First-principles data

According to DFT (LDA), MgZn5S3Se3 (space group P3m1, No. 156) has a hole mass (harmonic mean over directions) of 0.321 m_e.

At the DFT (LDA) level, CdNiC2O6 (space group R-3) (remark: doubtful) shows a hole mass (harmonic mean over directions) of 5.471 m_e.

At the DFT-PBEsol level, KInO2 (space group P63/mmc, No. 194) (remark: doubtful) shows a hole mass (harmonic mean over directions) of 1.690 m_e.

According to vdW-DF, PbGe3O8 (space group Cmmm, No. 65) (remark: doubtful: the gap is so narrow that the bands may be inverted) has a hole mass (harmonic mean over directions) of 1.540 m_e.